crystal & method & distance to the nearest Ta atom (at the step's foot) [Å] & Bader charge (at the step's foot) [e] & magnitude of its Hirshfeld spin moment (at the step's foot) [μB] \\
\hline
isolated W adatom at a close-packed step edge of Ta(110) & DFT-PBEsol & 2.45 & -0.68 & 0.00 \\